First-principles data

Task: estimate the DFT (LDA) result for tetragonal In3Se (I4/mmm) (remark: doubtful: it includes the strain energy of another functional's geometry).
Answer: energy per atom referenced to the Imm2 structure 72.77 meV per atom

Task: estimate the RPA@r²SCAN result for hexagonal SnS (P63/mmc) (remark: doubtful: it includes the strain energy of another functional's geometry).
Answer: energy per atom referenced to the Imm2 structure 97.63 meV per atom